Computed values

| crystal | symmetry | system | theory | remark | formation enthalpy [eV atom⁻¹] |
|---|---|---|---|---|---|
| w-BAs | - | - | r2SCAN meta-GGA | - | -0.10 |
| tetragonal Na2SiBrI5 | I4mm, No. 107 | - | r2SCAN meta-GGA | - | -0.88 |
| cubic Ca2TiSnO6 (calcium titanium tin oxide) | Fm-3m, No. 225 | - | DFT (PBEsol) | - | -2.70 |
| monoclinic intermetallic TaW2Mo | P2/m, No. 10 | - | MACE-MPA-0 (machine-learned potential) | - | -0.08 |
| tetragonal SnWS5 (tin tungsten sulfide) | I4mm, No. 107 | - | TPSS | doubtful: it includes the strain energy of another functional's geometry | -0.04 |
| tetragonal intermetallic AgIn2 | I4/mmm, No. 139 | started as Fmmm | PET-OMat-S (machine-learned potential) | - | 0.01 |
| Pb7S6Se | R3m | - | DFT-LDA | doubtful: it relaxed to a cell whose proportions differ from the given one's by over 8% | -0.35 |
| tetragonal Cu2Mn2AsPb | P4mm, No. 99 | - | PW91 | doubtful: it includes the strain energy of another functional's geometry | 0.21 |
| tetragonal intermetallic SrCaMn2Bi4 | P4mm, No. 99 | - | PET-OMat-S (machine-learned potential) | not the ground state | -0.24 |
| monoclinic In5AlN6 (indium aluminum nitride) | Cm, No. 8 | - | PET-OMAD-S (machine-learned potential) | - | -0.23 |
| orthorhombic TaNb3As2Bi2 | Pmm2, No. 25 | - | WC | doubtful: it includes the strain energy of another functional's geometry | -0.13 |
| tetragonal Ba2TiNbO6 (barium titanium niobium oxide) | P4/mmm, No. 123 | - | DFT (PBE) | doubtful: it includes the strain energy of another functional's geometry | -2.97 |
| orthorhombic Al2In2PSb3 | Pmm2, No. 25 | - | AM05 | doubtful: it includes the strain energy of another functional's geometry | -0.14 |
| trigonal Al2NP | P3m1, No. 156 | - | rev-vdW-DF2 | - | -0.52 |
| rhombohedral HfSiGe2 | R3m, No. 160 | - | DFT (PBE) | - | 0.32 |
| rhombohedral Mo6TlS8 (molybdenum thallium sulfide) | R-3, No. 148 | - | DFT (PBE) | doubtful: it includes the strain energy of another functional's geometry | -0.68 |